Computed values

GeSiSe3 (P21/c) by r2SCAN+D4 (remark: without LO-TO splitting) → highest zone-center phonon 478 cm⁻¹
TlCl2 (I41/a) by HSEsol (remark: without LO-TO splitting) → highest zone-center phonon 294 cm⁻¹
Rb3PtO4 (I4/mmm) by r2SCAN meta-GGA (remark: without LO-TO splitting) → highest zone-center phonon 695 cm⁻¹
potassium tetrabromoindate (Pnna) by r2SCANh (remark: without LO-TO splitting) → highest zone-center phonon 246 cm⁻¹
Nb-1212 (Sr2GdCu2NbO8) (I4/mcm) by r2SCAN+U (remark: without LO-TO splitting) → highest zone-center phonon 856 cm⁻¹
PbSnTeSe (R3m) by HSE06+D3 (remark: without LO-TO splitting) → highest zone-center phonon 133 cm⁻¹
SrCu2GeSe4 (Ama2) by r2SCAN meta-GGA (remark: without LO-TO splitting) → highest zone-center phonon 280 cm⁻¹
Li2NiMn(PO4)2 (Pmc21) by r2SCAN+U (remark: without LO-TO splitting) → highest zone-center phonon 1133 cm⁻¹